DFT (r2SCAN) run on V3Co2Pt [P4/mmm] finished: E_f = -0.21 eV/atom
DFT (r2SCAN) run on MgZnHg2Te4 [I-42m, no. 121], +3% equibiaxial strain in (001) finished: cell volume per atom = 33.8 A^3/atom
hybrid DFT (HSE06) run on BaCaTi2O6 [Pmm2, no. 25], +1.2% equibiaxial strain in (100) finished: calculated VBM–CBM gap = 3.90 eV
MS-B86bl run on Ti2FePtCo2Al2 [P-4m2, no. 115] (remark: doubtful) finished: cell volume per atom = 13.1 A^3/atom
DFT (r2SCAN) run on Fe3Ni2 [P4/mmm, no. 123] finished: cell length a = 2.506 Å, lattice constant c = 18.04 Å, mass density = 8.351 g cm⁻³, mean nearest-neighbor separation = 2.502 Å, shortest bond length from Fe to its first coordination sphere = 2.499 Å, maximum first-shell bond length around iron = 2.630 Å
DFT (PBEsol) run on Co2BiAsS2 [P21, no. 4] finished: θD from elastic constants = 432.0 K
B1WC run on ReTe2Cl12 [P-1], -1.2% uniaxial strain along [001] finished: maximum local spin moment = 2.404 μ_B
MS2 run on Hg2Al2SeTe3 [C2, no. 5] (remark: doubtful: it includes the strain energy of another functional's geometry) finished: E_f = -0.24 eV/atom
HSE06+D3 run on C18H16Cl2N4Pd [P-1, no. 2], external pressure of 0.5 GPa finished: maximum first-shell bond length around chlorine = 2.296 Å, relative volume change = -3.705 %
DFT (r2SCAN) run on Li2AgAsI6 [R-3], at 4 GPa finished: cell volume per atom = 28.1 A^3/atom
hybrid DFT (HSE06) run on Nb5W4Co [P4/mmm, no. 123], -1.5% equibiaxial strain in (100) (remark: not the ground state; doubtful) finished: calculated VBM–CBM gap = 0.00 eV
vdW-DF3-opt2 run on Rb2KCu3Bi2 [R-3m] finished: direction-averaged hole mass mh (harmonic mean) = 0.634 m_0
PET-OMat-S (machine-learned potential) run on Ca4SbAsBr2 [I-4m2, no. 119] finished: GH = 17.00 GPa, E_VRH = 41.87 GPa, elastic modulus C11 = 73.24 GPa, elastic modulus C12 = 23.93 GPa, elastic modulus C13 = 14.39 GPa, elastic modulus C33 = 23.16 GPa
DFT (PBEsol) run on NaHgPS4 [I-4] finished: E_f = -0.48 eV/atom
DFT (r2SCAN) run on ZrSnSSe3, sheet finished: cell length a = 3.771 Å, unit-cell edge length b = 6.691 Å, mean nearest-neighbor separation = 2.611 Å, thickness between the outermost atoms = 3.118 Å, shortest bond length from Sn to its first coordination sphere = 2.649 Å, maximum first-shell bond length around tin = 2.883 Å
MACE-MPA-0 (machine-learned potential) run on Sr2CaIrS6 [P21/c, no. 14] finished: bulk modulus B0 = 46 GPa
DFT (LDA) run on SnReS2Se2 [C2/m, no. 12] (remark: doubtful: it includes the strain energy of another functional's geometry) finished: E_f = -0.25 eV/atom
DFT (LDA) run on Sn4ZrS10 [P-3m1, no. 164] finished: calculated VBM–CBM gap = 0.80 eV
DFT (r2SCAN) run on Ag2CO3 [P21/m], -0.75% uniaxial strain along [100] finished: strain energy = 0.157 meV per atom, uniaxial stress (+ tensile, − compressive) = -0.293 GPa
r2SCAN+D3(BJ)-ATM run on Ti2IrAl5 [C2/m, no. 12] finished: cell volume per atom = 15.1 A^3/atom
v2-sregTM run on VTaSiC3 [P3m1, no. 156] finished: density of states N(E) averaged over approximately EF ± 0.2 eV = 0.465 states/eV per atom
SevenNet-0 (machine-learned potential) run on HgCd5Se3Te3 [Pm, no. 6] finished: frequency of the lowest Γ-point optical mode (negative values denote imaginary frequencies) = 20.31 cm^-1
SOGGA run on Mg2ZrCu4Ge [P4/mmm, no. 123] finished: density of states N(E) averaged over approximately EF ± 0.2 eV = 0.387 states/eV per atom
DFT (r2SCAN) run on Fe5Co2Pt [R3m, no. 160], +3% equibiaxial strain in (0001) finished: magnetic moment = 2.36 μB per atom